{"formula": "tetragonal AuPdBa4", "sg": "#123", "xc": "DFT-r2SCAN", "cell volume per atom [Å^3/atom]": 40.2}
{"formula": "MnInSn2Se4", "sg": "P2/m", "xc": "r2SCAN+rVV10", "cell volume per atom [Å^3/atom]": 24.5}